At the r2SCAN+rVV10 level, the (110) facet of zinc beryllium telluride Zn3BeTe4 (space group P-43m) shows a semilocal electron affinity of 3.12 eV and a semilocal ionisation energy of 5.40 eV.

At the r2SCAN+rVV10 level, the BiCd4O(BO3)3 (20-1) surface (space group Cm) (remark: from the mean of two faces 0.3 eV apart) shows a semilocal electron affinity of 3.10 eV and a semilocal ionisation energy of 5.82 eV.

According to r2SCAN+rVV10, the Sm3SbO3 (100) surface (space group C2/m) (remark: 4f levels left out) has a semilocal electron affinity of 2.08 eV and a semilocal ionisation energy of 2.86 eV.

At the r2SCAN+rVV10 level, the (010) facet of potassium neodymium cadmium telluride KNdCdTe3 (space group Cmcm) (remark: 4f levels left out) shows a semilocal electron affinity of 2.22 eV and a semilocal ionisation energy of 3.75 eV.